Calculated properties

r²SCAN predicts that V$_2$W$_4$Mo (P1) has a 3d-projected local density of states at the Fermi level per eV per vanadium atom of 0.56, a 5d-projected local density of states at the Fermi level per eV per tungsten atom of 0.27 and a 4d-projected local density of states at the Fermi level per eV per molybdenum atom of 0.28. r²SCAN predicts that HfZn$_2$Al (P4/mmm) has a 5d-projected local density of states at the Fermi level per eV per hafnium atom of 0.70, a 3d-projected local density of states at the Fermi level per eV per zinc atom of 0.011 and a 3p-projected local density of states at the Fermi level per eV per aluminum atom of 0.16. r²SCAN predicts that Y$_4$CAsS$_2$ (I4/mmm) has a 4d-projected local density of states at the Fermi level per eV per yttrium atom of 0.32, a 2p-projected local density of states at the Fermi level per eV per carbon atom of 0.10, a 4s-projected local density of states at the Fermi level per eV per arsenic atom of 0.002, a 4p-projected local density of states at the Fermi level per eV per arsenic atom of 0.098 and a 3p-projected local density of states at the Fermi level per eV per sulfur atom of 0.034. r²SCAN gives ZrFe$_3$Ge$_2$ (P6$_3$/mmc) a 4d-projected local density of states at the Fermi level per eV per zirconium atom of 0.65, a 3d-projected local density of states at the Fermi level per eV per iron atom of 0.72, a 4s-projected local density of states at the Fermi level per eV per germanium atom of 0.024 and a 4p-projected local density of states at the Fermi level per eV per germanium atom of 0.21. r²SCAN gives Ti$_3$Fe$_3$Ge$_2$Si (P$\bar{6}$2m) a 3d-projected local density of states at the Fermi level per eV per titanium atom of 0.70, a 3d-projected local density of states at the Fermi level per eV per iron atom of 0.56, a 4s-projected local density of states at the Fermi level per eV per germanium atom of 0.006, a 4p-projected local density of states at the Fermi level per eV per germanium atom of 0.12 and a 3p-projected local density of states at the Fermi level per eV per silicon atom of 0.17. r²SCAN predicts that La$_2$Ag$_3$ (I4/mmm) has a 5d-projected local density of states at the Fermi level per eV per lanthanum atom of 1.23, a 4f-projected local density of states at the Fermi level per eV per lanthanum atom of 0.13 and a 4d-projected local density of states at the Fermi level per eV per silver atom of 0.055. r²SCAN predicts that YCu$_2$Al (Fm$\bar{3}$m) has a 4d-projected local density of states at the Fermi level per eV per yttrium atom of 0.61, a 3d-projected local density of states at the Fermi level per eV per copper atom of 0.10 and a 3p-projected local density of states at the Fermi level per eV per aluminum atom of 0.38. r²SCAN+U predicts that NiPtGeO6 (P-31c) has a 3d-projected local density of states at the Fermi level per eV per nickel atom of 0.18, a 5d-projected local density of states at the Fermi level per eV per platinum atom of 0.44, a 4s-projected local density of states at the Fermi level per eV per germanium atom of 0.005, a 4p-projected local density of states at the Fermi level per eV per germanium atom of 0.014 and a 2p-projected local density of states at the Fermi level per eV per oxygen atom of 0.29. r²SCAN gives SrCaMg$_2$In$_2$ (P$\bar{3}$m1) a 4d-projected local density of states at the Fermi level per eV per strontium atom of 0.50, a 3d-projected local density of states at the Fermi level per eV per calcium atom of 0.38, a 5s-projected local density of states at the Fermi level per eV per indium atom of 0.018 and a 5p-projected local density of states at the Fermi level per eV per indium atom of 0.70. r²SCAN gives SrRu$_3$O$_{12}$ (R3c) a 4d-projected local density of states at the Fermi level per eV per strontium atom of 0.10, a 4d-projected local density of states at the Fermi level per eV per ruthenium atom of 1.23 and a 2p-projected local density of states at the Fermi level per eV per oxygen atom of 0.50. r²SCAN predicts that Sc2Mo3Si4 (Pnma) has a 3d-projected local density of states at the Fermi level per eV per scandium atom of 0.25, a 4d-projected local density of states at the Fermi level per eV per molybdenum atom of 0.48 and a 3p-projected local density of states at the Fermi level per eV per silicon atom of 0.054. r²SCAN gives Ba$_3$Pt$_4$Al$_4$ (Cmcm) a 5d-projected local density of states at the Fermi level per eV per barium atom of 0.53, a 5d-projected local density of states at the Fermi level per eV per platinum atom of 0.19 and a 3p-projected local density of states at the Fermi level per eV per aluminum atom of 0.52. r²SCAN predicts that Ca$_2$In$_8$Bi (P4/mmm) has a 3d-projected local density of states at the Fermi level per eV per calcium atom of 0.42, a 5s-projected local density of states at the Fermi level per eV per indium atom of 0.12, a 5p-projected local density of states at the Fermi level per eV per indium atom of 0.37, a 6s-projected local density of states at the Fermi level per eV per bismuth atom of 0.053 and a 6p-projected local density of states at the Fermi level per eV per bismuth atom of 0.36. r²SCAN predicts that SrAg$_2$Zn$_2$ (I4/mmm) has a 4d-projected local density of states at the Fermi level per eV per strontium atom of 0.72, a 4d-projected local density of states at the Fermi level per eV per silver atom of 0.036 and a 3d-projected local density of states at the Fermi level per eV per zinc atom of 0.004. r²SCAN predicts that Ca3Ni7In2 (R-3m) has a 3d-projected local density of states at the Fermi level per eV per calcium atom of 0.25, a 3d-projected local density of states at the Fermi level per eV per nickel atom of 0.88, a 5s-projected local density of states at the Fermi level per eV per indium atom of 0.072 and a 5p-projected local density of states at the Fermi level per eV per indium atom of 0.48. r²SCAN gives MnNi$_2$Ir (P4/mmm) a 3d-projected local density of states at the Fermi level per eV per manganese atom of 0.61, a 3d-projected local density of states at the Fermi level per eV per nickel atom of 0.77 and a 5d-projected local density of states at the Fermi level per eV per iridium atom of 1.12. r²SCAN gives BaAu$_2$GaGe (I$\bar{4}$m2) a 5d-projected local density of states at the Fermi level per eV per barium atom of 0.53, a 5d-projected local density of states at the Fermi level per eV per gold atom of 0.10, a 4s-projected local density of states at the Fermi level per eV per gallium atom of 0.084, a 4p-projected local density of states at the Fermi level per eV per gallium atom of 0.54, a 4s-projected local density of states at the Fermi level per eV per germanium atom of 0.063 and a 4p-projected local density of states at the Fermi level per eV per germanium atom of 0.47. r²SCAN predicts that BaRhPdAl5 (Imm2) has a 5d-projected local density of states at the Fermi level per eV per barium atom of 0.40, a 4d-projected local density of states at the Fermi level per eV per rhodium atom of 0.40, a 4d-projected local density of states at the Fermi level per eV per palladium atom of 0.14 and a 3p-projected local density of states at the Fermi level per eV per aluminum atom of 0.33. r²SCAN predicts that CaTaRu$_2$ (P4/mmm) has a 3d-projected local density of states at the Fermi level per eV per calcium atom of 0.21, a 5d-projected local density of states at the Fermi level per eV per tantalum atom of 0.26 and a 4d-projected local density of states at the Fermi level per eV per ruthenium atom of 0.36. r²SCAN gives Ca$_2$Mg$_6$In$_3$ (P$\bar{6}$2m) a 3d-projected local density of states at the Fermi level per eV per calcium atom of 0.49, a 5s-projected local density of states at the Fermi level per eV per indium atom of 0.038 and a 5p-projected local density of states at the Fermi level per eV per indium atom of 0.91. r²SCAN gives Pd$_3$Cu$_3$Al$_2$ (Pmmm) a 4d-projected local density of states at the Fermi level per eV per palladium atom of 0.16, a 3d-projected local density of states at the Fermi level per eV per copper atom of 0.12 and a 3p-projected local density of states at the Fermi level per eV per aluminum atom of 0.39. r²SCAN predicts that Zr$_2$Pt$_9$Sn (P4/mmm) has a 4d-projected local density of states at the Fermi level per eV per zirconium atom of 0.033, a 5d-projected local density of states at the Fermi level per eV per platinum atom of 0.19, a 5s-projected local density of states at the Fermi level per eV per tin atom of 0.017 and a 5p-projected local density of states at the Fermi level per eV per tin atom of 0.20. r²SCAN gives Ti3PdPt2Zn2Al (Amm2) a 3d-projected local density of states at the Fermi level per eV per titanium atom of 0.63, a 4d-projected local density of states at the Fermi level per eV per palladium atom of 0.16, a 5d-projected local density of states at the Fermi level per eV per platinum atom of 0.13, a 3d-projected local density of states at the Fermi level per eV per zinc atom of 0.006 and a 3p-projected local density of states at the Fermi level per eV per aluminum atom of 0.17. r²SCAN gives ZnIn$_2$Ga (P4/mmm) a 3d-projected local density of states at the Fermi level per eV per zinc atom of 0.008, a 5s-projected local density of states at the Fermi level per eV per indium atom of 0.14, a 5p-projected local density of states at the Fermi level per eV per indium atom of 0.29, a 4s-projected local density of states at the Fermi level per eV per gallium atom of 0.13 and a 4p-projected local density of states at the Fermi level per eV per gallium atom of 0.29. r²SCAN predicts that PtAu$_2$Ga$_2$Sn$_2$ (C2/m) has a 5d-projected local density of states at the Fermi level per eV per platinum atom of 0.21, a 5d-projected local density of states at the Fermi level per eV per gold atom of 0.096, a 4s-projected local density of states at the Fermi level per eV per gallium atom of 0.073, a 4p-projected local density of states at the Fermi level per eV per gallium atom of 0.39, a 5s-projected local density of states at the Fermi level per eV per tin atom of 0.099 and a 5p-projected local density of states at the Fermi level per eV per tin atom of 0.39. r²SCAN predicts that Li$_6$CdIn (Amm2) has a 4d-projected local density of states at the Fermi level per eV per cadmium atom of 0.006, a 5s-projected local density of states at the Fermi level per eV per indium atom of 0.052 and a 5p-projected local density of states at the Fermi level per eV per indium atom of 0.91. r²SCAN+rVV10 predicts that Y4SnBiN (Cmcm) has a 4d-projected local density of states at the Fermi level per eV per yttrium atom of 0.62, a 5s-projected local density of states at the Fermi level per eV per tin atom of 0.007, a 5p-projected local density of states at the Fermi level per eV per tin atom of 0.13, a 6s-projected local density of states at the Fermi level per eV per bismuth atom of 0.007, a 6p-projected local density of states at the Fermi level per eV per bismuth atom of 0.072 and a 2p-projected local density of states at the Fermi level per eV per nitrogen atom of 0.050. r²SCAN predicts that Mg$_2$ZrPt (Cmcm) has a 4d-projected local density of states at the Fermi level per eV per zirconium atom of 1.25 and a 5d-projected local density of states at the Fermi level per eV per platinum atom of 0.17. r²SCAN+rVV10 predicts that BaCaRh$_2$Si$_2$ (P4mm) has a 5d-projected local density of states at the Fermi level per eV per barium atom of 0.70, a 3d-projected local density of states at the Fermi level per eV per calcium atom of 0.42, a 4d-projected local density of states at the Fermi level per eV per rhodium atom of 0.23 and a 3p-projected local density of states at the Fermi level per eV per silicon atom of 0.27. r²SCAN predicts that CoRuIr$_2$ (I4/mmm) has a 3d-projected local density of states at the Fermi level per eV per cobalt atom of 1.22, a 4d-projected local density of states at the Fermi level per eV per ruthenium atom of 1.30 and a 5d-projected local density of states at the Fermi level per eV per iridium atom of 0.80. r²SCAN gives Ca2Ni4ZnAs3 (P-4m2) a 3d-projected local density of states at the Fermi level per eV per calcium atom of 0.38, a 3d-projected local density of states at the Fermi level per eV per nickel atom of 0.70, a 3d-projected local density of states at the Fermi level per eV per zinc atom of 0.011, a 4s-projected local density of states at the Fermi level per eV per arsenic atom of 0.029 and a 4p-projected local density of states at the Fermi level per eV per arsenic atom of 0.41. r²SCAN predicts that Sr$_3$Au$_4$Zn$_2$Al$_2$ (P$\bar{3}$m1) has a 4d-projected local density of states at the Fermi level per eV per strontium atom of 0.56, a 5d-projected local density of states at the Fermi level per eV per gold atom of 0.069, a 3d-projected local density of states at the Fermi level per eV per zinc atom of 0.005 and a 3p-projected local density of states at the Fermi level per eV per aluminum atom of 0.80.